crystal & space group & theory & avg. distance from Ca to its 6 NNs [angstrom] & avg. distance from Mg to its 6 NNs [angstrom] \\
\hline
monoclinic CaMgMn3O8 & Cm & DFT (r2SCAN) & 2.288 & 2.184 \\